DFT results

Q: What does PBE+D3(BJ) give for TaNbWSe6 [Cm, no. 8]?
A: The average bond length from Se to its 3 closest atoms is 2.575 angstrom.

Task: estimate the PBEsol result for In2SeS [Pmn21, no. 31].
Answer: average bond length from Se to its 3 closest atoms 2.670 angstrom

Task: estimate the PBEsol result for ZrTiSeS3 [Amm2].
Answer: average bond length from Se to its 3 closest atoms 2.572 angstrom

Q: What does PBE+D3(BJ) give for Sb4Se3STe2 [Pm, no. 6]?
A: The average bond length from Se to its 3 closest atoms is 2.815 angstrom and the average bond length from S to its 3 closest atoms is 2.692 angstrom.

Q: What does PBE+D3(BJ) give for Hf3S3TeSe2 [C2/m, no. 12]?
A: The average bond length from Se to its 3 closest atoms is 2.652 angstrom and the average bond length from Te to its 3 closest atoms is 2.849 angstrom.

Task: estimate the PBE+D3(BJ) result for SnMoSeS3 [Pm, no. 6].
Answer: average bond length from Se to its 3 closest atoms 2.656 angstrom and average bond length from S to its 3 closest atoms 2.495 angstrom

Task: estimate the PBE+D3(BJ) result for Hf4S4TeSe3 [Cm, no. 8].
Answer: average bond length from Se to its 3 closest atoms 2.674 angstrom and average bond length from Te to its 3 closest atoms 2.868 angstrom

Q: What does PBE give for Hf3P2SeS2 [Amm2, no. 38]?
A: The average bond length from Se to its 3 closest atoms is 2.604 angstrom.